Computed values

| Formula | Symmetry | Case | Method | Remark | Result |
|---|---|---|---|---|---|
| SrBiO3 | P21/c | electrons | HSE06 + SOC | - | maximum PF/τ at 300 K 5.9 ×10¹⁰ W/(m K² s); maximum PF/τ at 600 K 21 ×10¹⁰ W/(m K² s); maximum PF/τ at 900 K 40 ×10¹⁰ W/(m K² s) |
| Mg3Ga2Se6 | R3 | holes in the valence band | HSE06 + SOC | - | thermopower at 300 K for a doping level of 1e+18 cm⁻³ 605 uV/K; thermopower at 300 K for a doping level of 1e+19 cm⁻³ 407 uV/K; thermopower at 300 K for a doping level of 1e+20 cm⁻³ 213 uV/K; thermopower at 300 K for a doping level of 1e+21 cm⁻³ 57 uV/K |
| Y2AgF7 | R-3m | - | r²SCAN | - | high-frequency dielectric constant ε∞ 2.44; ionic dielectric constant 7.02; refractive index 1.56; double refraction 0.015; reflectivity below the band gap 0.048; electronic polarisability 11.3 Å³ per formula unit |
| Ag2AlAsS4 | P1 | - | r²SCAN | signs depend on the cell's orientation | purely electronic Pockels coefficient r22 3.75 pm/V; purely electronic Pockels coefficient r52 -2.45 pm/V; purely electronic Pockels coefficient r63 -2.54 pm/V; purely electronic Pockels coefficient r41 -2.26 pm/V; purely electronic Pockels coefficient r62 0.88 pm/V; purely electronic Pockels coefficient r23 -0.77 pm/V |
| K4CaU3O12 | Im-3m | electrons | r2SCAN + SOC | The undoped crystal's own electrons and holes change the coefficient by 10 μV/K or more up to 10¹⁸ per cm³ at 900 K, and the second set's often at heavier doping and lower temperature too. Those values hang on the gap, and on giving electrons and holes the same relaxation time. r2SCAN usually makes a gap too narrow; The electrons are so heavy that they may hop rather than move in bands, which the calculation assumes | thermopower at 300 K for a doping level of 1e+18 cm⁻³ -764 uV/K; thermopower at 300 K for a doping level of 1e+19 cm⁻³ -566 uV/K; thermopower at 300 K for a doping level of 1e+20 cm⁻³ -368 uV/K; thermopower at 300 K for a doping level of 1e+21 cm⁻³ -173 uV/K |
| Cu4Ge3SiO12 | Pmm2 | - | HSE | - | high-frequency dielectric constant ε∞ 3.37; refractive index 1.84; double refraction 0.141; reflectivity below the band gap 0.087; electronic polarisability 24.4 Å³ per formula unit |
| cuspidine-type Gd4Ga2O9 | - | - | r²SCAN | without LO-TO splitting | highest optical phonon frequency at Γ 794 cm-1 |
| FeOSe | P21/c | - | r²SCAN | - | one-dimensional r.m.s. amplitude of vibration of iron atoms at 298 K 0.096 angstrom; one-dimensional r.m.s. amplitude of vibration of oxygen atoms at 298 K 0.093 angstrom; one-dimensional r.m.s. amplitude of vibration of selenium atoms at 298 K 0.084 angstrom |
| NiRhNbO6 | P42nm | - | r2SCAN+U and HSE06 | - | high-frequency dielectric constant ε∞ 11.3; ionic dielectric constant 70.5; refractive index 3.35; double refraction 0.142; reflectivity below the band gap 0.292; electronic polarisability 17.9 Å³ per formula unit |
| Ti8ON4 | P-4m2 | - | r²SCAN | - | one-dimensional r.m.s. amplitude of vibration of titanium atoms at 0 K 0.041 angstrom; one-dimensional r.m.s. amplitude of vibration of oxygen atoms at 0 K 0.051 angstrom; one-dimensional r.m.s. amplitude of vibration of nitrogen atoms at 0 K 0.050 angstrom |
| AuIn5S8 | F-43m | holes in the valence band | HSE06 + SOC | - | thermopower at 300 K for a doping level of 1e+18 cm⁻³ 737 uV/K; thermopower at 300 K for a doping level of 1e+19 cm⁻³ 538 uV/K; thermopower at 300 K for a doping level of 1e+20 cm⁻³ 340 uV/K; thermopower at 300 K for a doping level of 1e+21 cm⁻³ 142 uV/K |
| HfNb(PO4)3 | R3c | - | r²SCAN | signs depend on the cell's orientation | d33 (SHG) -2.74 pm/V; d22 (SHG) 1.56 pm/V; d31 (SHG) 1.02 pm/V |
| Te2O3F2 | P-1 | - | r2SCAN and r2SCAN+rVV10 | - | static dielectric constant ε0 14.9 |
| ordered W0.25Mo0.75 | R-3m | - | r²SCAN | - | mean W on-site force constant 259 N/m; mean Mo on-site force constant 237 N/m |
| Ni2P2Se3S3 | P1 | at 600 K | r2SCAN+rVV10 | - | median free path of the heat carriers 39 nm; median group velocity vg of the heat carriers 3.1 km s⁻¹; median relaxation time of heat-carrying phonons 11 ps |
| holmium oxyfluoride | R-3m | at a temperature of 600 K | r²SCAN | - | third-order force as a percentage of the second-order force for classical thermal displacements 21; Γ_4ph as a percentage of Γ_total for heat-carrying phonons 10; wave-like tunneling share of κL in percent 14 |
| YCuSe2 | P3m1 | - | r²SCAN | - | root-mean-square displacement of yttrium along the c axis at 298 K 0.102 angstrom; r.m.s. amplitude of thermal vibration of Y transverse to the c-axis at T = 298 K 0.087 angstrom; root-mean-square displacement of copper along the c axis at 298 K 0.109 angstrom; r.m.s. amplitude of thermal vibration of Cu transverse to the c-axis at T = 298 K 0.128 angstrom; root-mean-square displacement of selenium along the c axis at 298 K 0.088 angstrom; r.m.s. amplitude of thermal vibration of Se transverse to the c-axis at T = 298 K 0.092 angstrom |
| teepleite (Na2[B(OH)4]Cl) | - | n-type conduction | r2SCAN + SOC | - | thermopower at 300 K for a doping level of 1e+18 cm⁻³ -403 uV/K; thermopower at 300 K for a doping level of 1e+19 cm⁻³ -212 uV/K; thermopower at 300 K for a doping level of 1e+20 cm⁻³ -68 uV/K |
| anti-K2NiF4-type Ba4As2O | - | holes in the valence band | HSE06 + SOC | - | thermopower at 600 K for a doping level of 1e+18 cm⁻³ 523 uV/K; thermopower at 600 K for a doping level of 1e+19 cm⁻³ 329 uV/K; thermopower at 600 K for a doping level of 1e+20 cm⁻³ 171 uV/K; thermopower at 600 K for a doping level of 1e+21 cm⁻³ 101 uV/K |
| K2ZrGe2O7 | C2/c | n-type conduction | HSE06 + SOC | - | thermopower at 300 K for a doping level of 1e+18 cm⁻³ -400 uV/K; thermopower at 300 K for a doping level of 1e+19 cm⁻³ -210 uV/K; thermopower at 300 K for a doping level of 1e+20 cm⁻³ -67 uV/K; thermopower at 300 K for a doping level of 1e+21 cm⁻³ -36 uV/K |
| TiSi2O6 | C2/c | - | r²SCAN | - | one-dimensional r.m.s. amplitude of vibration of titanium atoms at 0 K 0.038 angstrom; one-dimensional r.m.s. amplitude of vibration of silicon atoms at 0 K 0.041 angstrom; one-dimensional r.m.s. amplitude of vibration of oxygen atoms at 0 K 0.056 angstrom |
| sodalite-type tetracalcium trialuminate | - | at a temperature of 600 K | r²SCAN | - | κph 3.3 W/m-K; isotopically pure κph 3.5 W/m-K; κL at 100 nm grain size 2.5 W/m-K; thermal diffusivity α (lattice only) 1.3 mm²/s; heat capacity at constant volume (Cv) 2.51 MJ/(m³ K); heat-capacity-weighted anharmonic linewidth (% of frequency) 3.2 |
| calciborite (calcium metaborate) | Pccn | - | r²SCAN | - | upper limit of the phonon spectrum 1454 cm-1; centroid of the phonon DOS 604 cm-1; equivalent Debye temperature for the first phonon frequency moment 1159 K; width of the widest forbidden frequency range between phonon bands 144 cm-1; ZPVE 112.3 meV atom⁻¹; specific heat capacity at constant volume cV (T = 298 K) 0.780 kJ/(kg K) |
| Cd2Zn2Te3Se | C2 | - | r2SCAN+rVV10 and r2SCAN | - | stiffness matrix element C44 26.0 GPa; stiffness matrix element C55 16.7 GPa; stiffness matrix element C66 26.6 GPa; stiffness matrix element C15 -7.9 GPa; stiffness matrix element C25 0.2 GPa; stiffness matrix element C35 6.8 GPa |